Calculated properties

WSSe, two-dimensional structure, +2.4% in-plane biaxial strain; HSE06@PBE (remark: doubtful); valence band maximum below the vacuum level: 5.94 eV
HfSnS2Se2, two-dimensional structure, uniaxial strain ε_yy = -1.5%, y in-plane and ⊥ shortest lattice vector; HSE06 (remark: doubtful); valence band maximum below the vacuum level: 6.32 eV